First-principles data

orthorhombic SrLa2ThN4 in #42 / r²SCAN + SOC / valence spin splitting 18 meV / valence spin splitting coefficient α 0.19 eV Å / conduction spin splitting 0.00 meV